## interstitial O near the a-SiO2/a-InGaZnO4 interface, in a-InGaZnO4, 5.7 Å from interface 1, bonded to 1 In, 1 O and 1 Zn for q = +2, to 2 Ga, 1 In and 1 Zn for q = -2
r²SCAN results
remark: one site in one model; the glass itself may hold the carrier; includes a wider rearrangement of the stack; the defect moves or rebonds away from this site; not converged with the cell's size; its depth differs with its charge; the same calculation in HSE06 missed its lab check
(0/-2) charge transition level above the VBM of amorphous InGaZnO4: 0.99 eV

## V_Ga decorated with H near the a-HfO2/a-InGaZnO4 interface, within non-crystalline InGaZnO4, 1.0 Å from interface no. 1
HSE results
remark: one site in one model; a metastable level; the defect moves or rebonds away from this site; includes a wider rearrangement of the stack; this method missed its lab check
(-1/-2) charge transition level above the VBM of amorphous InGaZnO4: 1.12 eV

## interstitial Cu near the a-Al2O3/a-InGaZnO4 interface, 1.2 Å from interface 1 in a-InGaZnO4, bonded to 4 O for q = +3 and to 3 O for q = +1
HISS results
remark: one site in one model; the glass itself may hold the carrier; not converged with the cell's size
(+3/+2) charge transition level above the VBM of amorphous InGaZnO4: 0.10 eV